r²SCAN predicts that Ca2CoO6Ta [P21/m] has a formation energy from the elements of -2.79 eV per atom.
HSE06 gives CN [Pnnm] a formation energy from the elements of 0.38 eV per atom.
PBEsol predicts that orthorhombic MgCrFe$_2$B$_4$ [Pmmm, #47] has a formation energy from the elements of -0.38 eV per atom.
r²SCAN predicts that orthorhombic WCoB [Pnma, #62] has a formation energy from the elements of -0.37 eV per atom.